compound; symmetry; system; method; result
VCl2·2H2O; C2/m, No. 12; -; r2SCAN+rVV10; E_form -1.31 eV/atom
CoZrSi; Pnma, No. 62; spin polarisation off; r2SCAN; incompressibility 180 GPa